Calculated properties

| formula | symmetry | case | functional | V/N [Å³/atom] |
|---|---|---|---|---|
| trigonal HfSTe | P-3m1 | - | PBE+D3(BJ) | 25 |
| SrAg2O2 | I41/amd | - | PBEsol | 16 |
| triclinic RbAgIn2Br8 | P-1 | at 2 GPa | SevenNet-0 (machine-learned potential) | 30 |
| monoclinic Sn2PbSiO8 | C2 | - | PBE | 14 |